First-principles data

crystal, symmetry, system, theory, remark, classical migration barrier in the [100] direction (no zero-point correction) [eV], Em along [100] (incl. r2SCAN ZPE) [eV]
zirconium disilicide (ZrSi2), "Cmcm, No. 63", "Ar interstitial migration, in its equilibrium configuration Ar kicks out a host Si atom and occupies its site", PBEsol on rescaled r2SCAN geometries, "not checked against measurements; the small cell strains the saddle, raising its energy; reaching this path from the most stable site may cost more", 0.78, 0.76